Calculations on the etch step (*O)3SiF + HCl(g) → (*O)2SiClF + *OH (HCl breaking the Si-O back bond) on amorphous SiO2 with 1.4 × 10¹⁴ free OH groups/cm² (at the Si that starts bonded to F at 1.58, O at 1.63, O at 1.63 and O at 1.65 Å, whose 1.65 Å bond breaks, 1.45 nm² cell) with HSE06-D3(BJ)//r2SCAN+rVV10 with a ωB97M-V cluster correction (remark: r2SCAN+rVV10 missed its lab check on barriers; one patch of a glass that a learned potential made; one site of one small amorphous model; other bonds change too; the surface is metastable, as it has a lower form) yield an activation barrier (from the adsorbed state) of 1.43 eV, a transition-state energy (relative to the separated reactants) of 1.04 eV, a reverse barrier of 2.28 eV and an overall barrier (largest rise from any state to a later one) of 1.43 eV.